Crystal; Case; Theory; Remark; Result
gaseous CuCl(PF3); name: chloro(trifluorophosphine)copper; ωB97M-V//ωB97X-D3(BJ); not checked against measurements; "vertical ionization energy 10.09 eV; vertical electron affinity (VEA) 0.16 eV; AEA 0.96 eV; negative-ion vertical detachment energy 3.66 eV"
gaseous InEt2; name: diethylindium; B2GP-PLYP-D3(BJ)//ωB97X-D3(BJ); not checked against measurements; "vertical ionization energy 6.55 eV; adiabatic ionisation energy 5.63 eV; vertical electron affinity (VEA) 0.83 eV; AEA 1.26 eV; negative-ion vertical detachment energy 1.47 eV"
gaseous CHClBrI; name: bromochloroiodomethane; CCSD(T)//ωB97X-D3(BJ); -; vertical ionization energy 9.76 eV
gaseous InH(OH); name: hydrido(hydroxo)indium; PBE0-D3(BJ)//ωB97X-D3(BJ); not checked against measurements; "vertical ionization energy 8.10 eV; adiabatic ionisation energy 7.12 eV; vertical electron affinity (VEA) 1.24 eV; AEA 1.64 eV; negative-ion vertical detachment energy 2.02 eV"
gaseous TaF5(SMe2); name: (dimethyl sulfide)pentafluorotantalum; ωB97M-V//ωB97X-D3(BJ); not checked against measurements; "vertical ionization energy 10.61 eV; adiabatic ionisation energy (cation relaxes to weakly associated fragments) 9.23 eV; AEA 0.74 eV; negative-ion vertical detachment energy 1.48 eV"
gaseous NF; name: nitrogen monofluoride; r2SCAN-D4//ωB97X-D3(BJ); not checked against measurements; "vertical ionization energy 12.84 eV; adiabatic ionisation energy 12.46 eV; AEA 0.09 eV; negative-ion vertical detachment energy 0.42 eV"
gaseous Ir(acac)(C4H6); name: (acetylacetonato)(butadiene)iridium; B2GP-PLYP-D3(BJ)//ωB97X-D3(BJ); not checked against measurements; "vertical ionization energy 7.36 eV; adiabatic ionisation energy 7.19 eV; AEA 0.07 eV; negative-ion vertical detachment energy 0.27 eV"
gaseous WF2; name: tungsten difluoride; r2SCAN-D4//ωB97X-D3(BJ); "not checked against measurements; a ground state's spin is unsure"; "vertical ionization energy 8.24 eV; adiabatic ionisation energy 8.12 eV; vertical electron affinity (VEA) 1.29 eV; AEA 1.07 eV; negative-ion vertical detachment energy 1.50 eV"
gaseous ZnMe(hmds); name: (bis(trimethylsilyl)amido)(methyl)zinc; ωB97M-V//ωB97X-D3(BJ); not checked against measurements; "vertical ionization energy 8.40 eV; adiabatic ionisation energy 7.93 eV"
gaseous Si(O)MeCl; name: chloro(methyl)oxosilicon; ωB97M-V//ωB97X-D3(BJ); not checked against measurements; "vertical ionization energy 10.60 eV; adiabatic ionisation energy 10.05 eV; AEA 0.97 eV; negative-ion vertical detachment energy 2.11 eV"
gaseous PO2; name: phosphorus dioxide; r2SCAN-D4//ωB97X-D3(BJ); not checked against measurements; "vertical ionization energy 11.65 eV; adiabatic ionisation energy 10.88 eV; vertical electron affinity (VEA) 2.74 eV; AEA 3.10 eV; negative-ion vertical detachment energy 3.33 eV"
gaseous SnMe3I; name: iodotrimethyltin; B2GP-PLYP-D3(BJ)//ωB97X-D3(BJ); not checked against measurements; "vertical ionization energy 8.90 eV; adiabatic ionisation energy 8.58 eV; AEA 0.47 eV"
gaseous Al(dmae); name: (2-dimethylaminoethoxo)aluminium; PBE0-D3(BJ)//ωB97X-D3(BJ); not checked against measurements; "vertical ionization energy 7.05 eV; adiabatic ionisation energy 6.68 eV"
gaseous Nb(O)H; name: hydridooxoniobium; CCSD(T)//ωB97X-D3(BJ); not checked against measurements; "vertical ionization energy 7.59 eV; adiabatic ionisation energy 7.56 eV; vertical electron affinity (VEA) 1.07 eV"
gaseous AsCl2(NEt2); name: dichloro(diethylamino)arsine; B2GP-PLYP-D3(BJ)//ωB97X-D3(BJ); not checked against measurements; "vertical ionization energy 8.88 eV; AEA 1.32 eV; negative-ion vertical detachment energy 2.96 eV"
gaseous Si2F6; name: hexafluorodisilane; CCSD(T)//ωB97X-D3(BJ); -; "vertical ionization energy 13.16 eV; adiabatic ionisation energy 11.55 eV; AEA 0.46 eV"
gaseous BBr3(CO); name: tribromo(carbonyl)boron; B2GP-PLYP-D3(BJ)//ωB97X-D3(BJ); not checked against measurements; "vertical ionization energy 10.01 eV; adiabatic ionisation energy 9.76 eV; vertical electron affinity (VEA) 0.61 eV; AEA 1.84 eV; negative-ion vertical detachment energy 3.02 eV"
gaseous YCl2(NHMe); name: dichloro(methylamido)yttrium; r2SCAN-D4//ωB97X-D3(BJ); not checked against measurements; "vertical ionization energy 8.86 eV; adiabatic ionisation energy 8.12 eV; vertical electron affinity (VEA) 0.93 eV; AEA 1.05 eV; negative-ion vertical detachment energy 1.20 eV"
gaseous SiF3(OAc); name: (acetato)trifluorosilane; ωB97M-V//ωB97X-D3(BJ); not checked against measurements; "vertical ionization energy 11.35 eV; adiabatic ionisation energy 10.70 eV; AEA 0.34 eV; negative-ion vertical detachment energy 2.32 eV"
gaseous ZnCl(OMe); name: chloro(methoxo)zinc; B2GP-PLYP-D3(BJ)//ωB97X-D3(BJ); not checked against measurements; "vertical ionization energy 10.23 eV; adiabatic ionisation energy 9.85 eV; AEA 0.75 eV; negative-ion vertical detachment energy 2.09 eV"
gaseous MoO(Me-amd); name: (N,N'-dimethylacetamidinato)oxomolybdenum; B2GP-PLYP-D3(BJ)//ωB97X-D3(BJ); not checked against measurements; "vertical ionization energy 6.51 eV; adiabatic ionisation energy 6.16 eV; vertical electron affinity (VEA) 0.06 eV"
gaseous GaCl2(AsH3); name: (arsine)dichlorogallium; B2GP-PLYP-D3(BJ)//ωB97X-D3(BJ); not checked against measurements; "vertical ionization energy 7.97 eV; adiabatic ionisation energy 6.70 eV; vertical electron affinity (VEA) 1.75 eV; AEA 2.81 eV; negative-ion vertical detachment energy 3.65 eV"
gaseous Mo(MeCp)(CO)(NO); name: carbonyl(methylcyclopentadienyl)(nitrosyl)molybdenum; PBE0-D3(BJ)//ωB97X-D3(BJ); "not checked against measurements; the double hybrid and the other functionals disagree"; "vertical ionization energy 7.07 eV; adiabatic ionisation energy 6.95 eV"
gaseous SiPhCl2; name: dichloro(phenyl)silicon; PBE0-D3(BJ)//ωB97X-D3(BJ); not checked against measurements; "vertical ionization energy 7.93 eV; adiabatic ionisation energy 6.84 eV; vertical electron affinity (VEA) 1.45 eV; AEA 2.21 eV; negative-ion vertical detachment energy 3.05 eV"
gaseous HfF3(NH3); name: amminetrifluorohafnium; r2SCAN-D4//ωB97X-D3(BJ); not checked against measurements; "vertical ionization energy 7.07 eV; adiabatic ionisation energy 5.87 eV; vertical electron affinity (VEA) 0.45 eV; AEA 0.55 eV; negative-ion vertical detachment energy 0.76 eV"
gaseous In(EtCp)Me; name: (ethylcyclopentadienyl)(methyl)indium; ωB97M-V//ωB97X-D3(BJ); not checked against measurements; "vertical ionization energy 6.42 eV; adiabatic ionisation energy 5.62 eV; vertical electron affinity (VEA) 1.10 eV; adiabatic EA with rearrangement of the anion 1.81 eV; VDE of the anion after isomerisation 2.50 eV"
gaseous AlFCl2; name: dichlorofluoroaluminium; ωB97M-V//ωB97X-D3(BJ); -; "vertical ionization energy 12.26 eV; adiabatic ionisation energy 11.65 eV"
gaseous TiCl3(NEt2); name: trichloro(diethylamido)titanium; r2SCAN-D4//ωB97X-D3(BJ); not checked against measurements; "vertical ionization energy 8.87 eV; vertical electron affinity (VEA) 1.16 eV; AEA 1.74 eV; negative-ion vertical detachment energy 2.03 eV"
gaseous Zr(NMe2)2; name: bis(dimethylamido)zirconium; PBE0-D3(BJ)//ωB97X-D3(BJ); "not checked against measurements; a ground state's spin is unsure; not a one-electron transition, so may not be a spectrum's first strong band"; vertical ionization energy 5.56 eV
gaseous NiH(dmap); name: (1-dimethylamino-2-propoxo)hydridonickel; B2GP-PLYP-D3(BJ)//ωB97X-D3(BJ); not checked against measurements; "vertical ionization energy 8.73 eV; vertical electron affinity (VEA) 1.04 eV; AEA 1.34 eV"
gaseous RuMe2; name: dimethylruthenium; CCSD(T)//ωB97X-D3(BJ); not checked against measurements; "vertical ionization energy 7.43 eV; adiabatic ionisation energy 7.31 eV"
gaseous Nb(OMe)2; name: dimethoxoniobium; CCSD(T)//ωB97X-D3(BJ); not checked against measurements; "vertical ionization energy 6.87 eV; adiabatic ionisation energy 6.80 eV; AEA 0.54 eV; negative-ion vertical detachment energy 0.55 eV"